First-principles data

1. non-crystalline In–Ga–Zn oxide with [In]:[Ga]:[Zn] = 1:3:2, O atom (bonded to 1 In, 1 Ga and 2 Zn; 3.84 Å from the defect) at interstitial H (charge +1; as a hydroxyl; nearest metals Ga at 2.3 Å, Zn at 2.7 Å, In at 2.7 Å, Ga at 2.9 Å and In at 2.9 Å): LAK on r²SCAN geometries (remark: such values missed their lab check; a learned potential made the glass) ¹⁷O quadrupolar coupling constant C_Q 0.87 MHz
2. the gas-phase reaction P(OiPr)3 + NH3 → P(NH2)(OiPr)2 + iPrOH: ωB97M-V//PBE0-D3(BJ) (remark: not checked against measurements; the barrier from the reactants' complex may be much higher) H_TS − ΣH(separated reactants) at 298 K, one step 209.6 kJ mol⁻¹, one-step free-energy barrier at T = 298 K and p = 1 bar, measured from the isolated reactants 259 kJ mol⁻¹, one-step free-energy barrier at T = 500 K and p = 1 bar, measured from the isolated reactants 293 kJ mol⁻¹, one-step free-energy barrier at T = 700 K and p = 1 bar, measured from the isolated reactants 325 kJ mol⁻¹
3. Sc-alloyed layered hexagonal AlN (buckling fixed at zero) with an overall Sc cation fraction of 50% and layer-by-layer dopant filling of contiguous basal planes, variable-cell relaxation to zero stress, Al24Sc24N48 supercell: HSE06 on r²SCAN+rVV10 geometries (remark: this method missed its lab check) computed electronic band gap (counting any defect levels) 3.0 eV
4. the aqueous cleavage of the Si-H bond of SiH(GeH3)2-H (a cluster model of SiGe) by OH⁻, 3 further explicit waters, etchant at 1 mol/L, associative path: ωB97M-V/C-PCM//B3LYP-D4 (remark: this method missed its lab check) Gibbs free energy of association of the separated reactants into the reactant complex at 25 °C 41.9 kJ mol⁻¹, free energy of the Si–O bond-forming transition state TS1 relative to the isolated reactants at 25 °C 44.9 kJ mol⁻¹, free energy of intermediate 1 (adduct) at 25 °C with respect to the separated reactants 13.9 kJ mol⁻¹, ΔG_TS2 relative to the free reactants (Si-H breaking, T = 25 °C) 69.4 kJ mol⁻¹, Gibbs free energy change at 25 °C from the separated reactants to the second intermediate, with the bond broken and a new group bonded to the central atom 60.0 kJ mol⁻¹, ΔG of the product complex vs. separated reactants (25 °C) -62.8 kJ mol⁻¹
5. amorphous indium gallium oxide with an atomic In:Ga ratio of 1:5, O atom (neighbours Ga at 1.85 Å (which has 4 O), Ga at 1.93 Å (5 O), Ga at 1.99 Å (5 O); 1.76 Å from the defect) at an O vacancy (charge +1; the missing O was bonded to 3 Ga; nearest metals Ga at 1.5 Å, Ga at 2.4 Å, Ga at 2.7 Å, Ga at 2.8 Å and Ga at 3.1 Å): HSE06 on r²SCAN geometries (remark: a learned potential made the glass; it may ionize in a larger cell; this form is never the stable one in HSE06) s-orbital spin population in the atom's PAW sphere 0.007 electrons, l = 1 projected spin population in the atom's PAW augmentation sphere 0.028 electrons
6. gas-phase ion-pair formation e⁻ + ZrCl4(py) → ZrCl4⁻ + pyridine⁺ + e⁻, py: pyridine: B2GP-PLYP-D3(BJ)//ωB97X-D3(BJ) (remark: not checked against measurements) thermochemical onset at 0 K 8.68 eV
7. α-quartz SiO2 (P3221), Os on Si's site, charge +1, spin 1/2, about C2 symmetry, nucleus: Si with 4 O at 1.60 to 1.62 Å, 5.56 Å from the atom with the most spin, mean of 2 alike: r²SCAN on HSE06 geometries (remark: the isotropic part lacks core polarization) isotropic part of the ²⁹Si hyperfine tensor -0.37 MHz, anisotropic ²⁹Si hyperfine constant b (A∥ = a + 2b) -0.12 MHz
8. process H2O2 + Si(GeH3)(SiH3)2(SiH2OH) → H2O + Si(GeH3)(SiH3)2(OSiH2OH) in the aqueous phase, undissociated species, c = 1 mol/L, pure H2O as implicit solvent only: ωB97M-V/C-PCM//B3LYP-D4 (remark: checked against only a few measurements) ΔG at 25 °C -501.4 kJ mol⁻¹